Calculated properties

Crystal & Case & Theory & Remark & Result \\
\hline
splitting of an adsorbed O$_{2}$ molecule into 2 O adatoms on Cl-precovered Rh(111), Cl coverage 4.0 nm⁻² & in-plane cell area 1.01 nm² & optB88-vdW//rev-vdW-DF2 & the same calculation in rev-vdW-DF2 missed its lab check on clean surfaces' barriers & activation energy from the adsorbed reactant 0.16 eV; E$_{TS}$ − E(separately adsorbed products) 2.38 eV; ΔE$_{TS}$ relative to the clean surface (gas-phase reference for both) 0.24 eV \\
reaction Ni(CH2CHCH2)(Cp)* → Ni(CH2CHCH2)* + (Cp)* on Ni/Si-terminated NiSi(111) precovered with 13.0 Si per nm² & in-plane cell area 1.16 nm² & optB88-vdW//rev-vdW-DF2 & the same calculation in rev-vdW-DF2 missed its lab check on clean surfaces' barriers; DFT didn't follow the whole path & activation energy from the adsorbed reactant 0.72 eV; E$_{TS}$ − E(separately adsorbed products) 2.82 eV; apparent activation barrier, referenced to the gas-phase reactant -0.04 eV \\
reaction Rh(CH3C(O)CHC(CH2)O)(acac)* → Rh(acac)* + CH3C(O)CHC(CH2)O* on Si-terminated MnP-type RhSi(011) (axes b < a < c) & acac: acetylacetonate & r2SCAN+rVV10//rev-vdW-DF2 & the same calculation in rev-vdW-DF2 missed its lab check; the surface itself rearranges; the saddle is mainly another motion than the bond's breaking & activation energy from the adsorbed reactant 0.16 eV \\
the reaction cyclo[CH(O)CH2CH2CHCHCH]* → chd* + O* on Ru(10-15) & chd: 1,3-cyclohexadiene & optB88-vdW//rev-vdW-DF2 & the same calculation in rev-vdW-DF2 missed its lab check & activation energy from the adsorbed reactant 0.35 eV \\
surface decomposition of CH$_{3}$O* to CH$_{3}$* + O* on the Si termination of NiSi$_{2}$(111) & - & optB88-vdW//rev-vdW-DF2 & the same calculation in rev-vdW-DF2 missed its lab check & activation energy from the adsorbed reactant 2.26 eV \\
SiBrCH3* → SiCH3* + Br* on the Si-terminated C54-TiSi2(111) surface & - & optB88-vdW//rev-vdW-DF2 & the same calculation in rev-vdW-DF2 missed its lab check & activation energy from the adsorbed reactant 0.39 eV \\
surface reaction BHCl_ads → BCl_ads + H_ads on single-crystal Co(0001) & - & rev-vdW-DF2 & this method missed its lab check & activation energy from the adsorbed reactant 0.05 eV \\
dissociation of adsorbed CHCHC into adsorbed CHC and CH on the Al-terminated RuAl(100) surface & - & rev-vdW-DF2 & this method missed its lab check & activation energy from the adsorbed reactant 1.71 eV \\
the reaction BHOH* → BH* + OH* on Mo(110) & - & optB88-vdW//rev-vdW-DF2 & the same calculation in rev-vdW-DF2 missed its lab check & activation energy from the adsorbed reactant 0.91 eV \\
the reaction AlH(iPr-amd)* → Al(iPr-amd)* + H* on Al/Ni-terminated NiAl(110) & iPr-amd: N,N'-diisopropylacetamidinate & RPBE//rev-vdW-DF2 & - & activation energy from the adsorbed reactant 0.11 eV \\
reaction Co(CH3CH(CH3)NCHCHNC(CH3)CH3)(iPr-dad)* → Co(iPr-dad)* + CH3CH(CH3)NCHCHNC(CH3)CH3* on Al/Co-terminated CoAl(110) & iPr-dad: 1,4-diisopropyl-1,4-diazabutadiene & rev-vdW-DF2 & this method missed its lab check; the program warned about an electronic state; the barrier may be far too high, as the path may not begin at the reactant's lowest pose & activation energy from the adsorbed reactant 1.46 eV \\
HBr(a) → Br(a) + H(a) dissociation step on the Si-terminated (112) facet of tetragonal WSi$_{2}$ & - & RPBE//rev-vdW-DF2 & - & activation energy from the adsorbed reactant 0.04 eV; apparent activation barrier, referenced to the gas-phase reactant 0.06 eV \\